Simulation summary

1. Co2VNbTi8 [I4/mmm, tetragonal], (001) biaxial strain, ε = +1%: DFT-HSE06 density of states N(E) averaged over approximately EF ± 0.4 eV 1.124 states/eV per atom
2. TiCu2 [Cmcm]: DFT-PBEsol density of states N(E) averaged over approximately EF ± 0.4 eV 0.590 states/eV per atom
3. ordered Ta5Mo0.5W0.5 [C2/m, monoclinic]: DFT-PBEsol density of states N(E) averaged over approximately EF ± 0.4 eV 1.113 states/eV per atom, Voigt–Reuss–Hill shear modulus 70.48 GPa, Young's modulus (Voigt–Reuss–Hill average) 191.0 GPa, maximum phonon frequency at Γ (simulation cell) 200.8 cm^-1, formation energy referenced to the P2/m phases of Ta5Mo and Ta5W -0.146 meV/atom, Hill-averaged Poisson ratio 0.355
4. CoRhSi4 [I422]: AM05 density of states N(E) averaged over approximately EF ± 0.4 eV 0.344 states/eV per atom, maximum phonon frequency at Γ (simulation cell) 441.0 cm^-1
5. CdCoRhSc [Imm2, orthorhombic]: HSE12s density of states N(E) averaged over approximately EF ± 0.4 eV 0.519 states/eV per atom, electron spin polarization in an energy window around EF -16.92 %, maximum atom-resolved spin moment 1.952 μ_B
6. Bi2Au6In3Sb [P1, triclinic]: DFT-PBEsol density of states N(E) averaged over approximately EF ± 0.4 eV 0.377 states/eV per atom, maximum phonon frequency at Γ (simulation cell) 133.1 cm^-1
7. Al2AgCuMg2 [C2/m, monoclinic]: HISS density of states N(E) averaged over approximately EF ± 0.4 eV 0.208 states/eV per atom, maximum phonon frequency at Γ (simulation cell) 418.2 cm^-1, formation energy referenced to the Imma phases of MgCuAl and MgAgAl 7.134 meV/atom
8. Zn2Au4Y3La3 [I4/mmm, tetragonal]: DFT-r2SCAN density of states N(E) averaged over approximately EF ± 0.4 eV 0.712 states/eV per atom, maximum phonon frequency at Γ (simulation cell) 149.7 cm^-1, formation energy referenced to the P4/mmm phases of Y3Au2Zn and La3Au2Zn 25.44 meV/atom
9. ordered Sr0.5Ca0.5Hg2 [Cm, monoclinic]: DFT-PBEsol density of states N(E) averaged over approximately EF ± 0.4 eV 0.553 states/eV per atom, maximum phonon frequency at Γ (simulation cell) 166.7 cm^-1
10. ZrCu3NiGa [R3m]: r2SCAN+rVV10 density of states N(E) averaged over approximately EF ± 0.4 eV 0.344 states/eV per atom
11. GaAlAuPt3Mg4 [P1, triclinic]: HISS density of states N(E) averaged over approximately EF ± 0.4 eV 0.251 states/eV per atom, formation energy referenced to the C2 phases of Mg4Pt3AuGa2 and Mg4Pt3AuAl2 -0.822 meV/atom
12. Ca3In6Bi2Sb [C2/m]: DFT-r2SCAN density of states N(E) averaged over approximately EF ± 0.4 eV 0.406 states/eV per atom, formation energy referenced to the P4/mmm phases of CaIn2Bi and CaIn2Sb 0.386 meV/atom
13. AuRh [P4/mmm, tetragonal]: LDA+SOC density of states N(E) averaged over approximately EF ± 0.4 eV 1.493 states/eV per atom, maximum atom-resolved spin moment 0.000 μ_B
14. AlTaTi2C2 [P63mc, hexagonal]: DFT-HSE06 density of states N(E) averaged over approximately EF ± 0.4 eV 0.258 states/eV per atom
15. Sc8Zr2MgZn [I4/mmm]: vdW-DF-cx density of states N(E) averaged over approximately EF ± 0.4 eV 1.408 states/eV per atom
16. ordered Mg0.25Cd0.75Ge2 [R-3m, rhombohedral]: DFT-PBEsol density of states N(E) averaged over approximately EF ± 0.4 eV 0.310 states/eV per atom, maximum phonon frequency at Γ (simulation cell) 251.8 cm^-1, formation energy referenced to the R-3m phases of MgGe2 and CdGe2 7.857 meV/atom
17. InAg8Au2Sb [C2/m, monoclinic], under 5 GPa: DFT-r2SCAN (remark: doubtful) density of states N(E) averaged over approximately EF ± 0.4 eV 0.230 states/eV per atom
18. VTi5C6 [P-3m1, trigonal]: rVV10 density of states N(E) averaged over approximately EF ± 0.4 eV 0.244 states/eV per atom
19. Hf2Ti2BiSb [I4mm]: OFR2 density of states N(E) averaged over approximately EF ± 0.4 eV 0.694 states/eV per atom
20. Ag4YBa [C2/m, monoclinic]: DFT-PBEsol density of states N(E) averaged over approximately EF ± 0.4 eV 0.594 states/eV per atom, maximum phonon frequency at Γ (simulation cell) 159.7 cm^-1
21. ordered Ba2Sb0.25As0.75 [Amm2, orthorhombic]: r2SCAN+SOC density of states N(E) averaged over approximately EF ± 0.4 eV 0.562 states/eV per atom, formation energy referenced to the I4/mmm phases of Ba2As and Ba2Sb 8.173 meV/atom
22. Au3HgTa4Zr4 [I4mm, tetragonal]: SOGGA density of states N(E) averaged over approximately EF ± 0.4 eV 0.825 states/eV per atom
23. SnSi6C2Ge5 [R3m]: r2SCAN+rVV10 density of states N(E) averaged over approximately EF ± 0.4 eV 0.062 states/eV per atom
24. HfGaAl2 [Fmmm]: DFT-r2SCAN density of states N(E) averaged over approximately EF ± 0.4 eV 0.280 states/eV per atom
25. Na4LuLa3O4 [I4mm, tetragonal]: r2SCAN+D3(BJ) density of states N(E) averaged over approximately EF ± 0.4 eV 0.395 states/eV per atom
26. PbRh4Y4Si3 [I4mm, tetragonal]: OFR2 density of states N(E) averaged over approximately EF ± 0.4 eV 0.707 states/eV per atom
27. Sc3Y5O4 [C2, monoclinic]: DFT-HSE06 density of states N(E) averaged over approximately EF ± 0.4 eV 0.414 states/eV per atom, formation energy referenced to the I41/amd phases of Sc2O and Y2O 46.74 meV/atom
28. GaIn2Ag3Pd3Pt3 [Cmm2, orthorhombic]: MS-B86bl density of states N(E) averaged over approximately EF ± 0.4 eV 0.288 states/eV per atom
29. ordered ScTaSn0.75Ge0.25 [I4mm, tetragonal]: r2SCAN+SOC density of states N(E) averaged over approximately EF ± 0.4 eV 0.707 states/eV per atom
30. Ni2Mo3V3 [R32, rhombohedral]: OFR2 density of states N(E) averaged over approximately EF ± 0.4 eV 1.164 states/eV per atom, electron spin polarization in an energy window around EF 5.71 %, maximum atom-resolved spin moment 0.332 μ_B
31. CuGe2Sb3 [Cm, monoclinic]: DFT-PBEsol density of states N(E) averaged over approximately EF ± 0.4 eV 0.204 states/eV per atom, maximum phonon frequency at Γ (simulation cell) 230.4 cm^-1
32. LaNiO3 [R-3c]: HSEsol density of states N(E) averaged over approximately EF ± 0.4 eV 0.086 states/eV per atom, electron spin polarization in an energy window around EF 100 %, maximum atom-resolved spin moment 1.156 μ_B